{"formula": "TlCoGaF6", "sg": "C2", "xc": "r2SCAN+U", "per-atom electron population of the occupied Tl(6s) states": 1.9, "occupied Tl 6s band center relative to the valence band maximum [eV]": -2.08, "per-atom electron population of the occupied Tl(6p) states": 0.3, "occupied Tl 6p band center relative to the valence band maximum [eV]": -3.91, "per-atom electron population of the occupied Co(3d) states": 7.1, "occupied Co 3d band center relative to the valence band maximum [eV]": -2.12}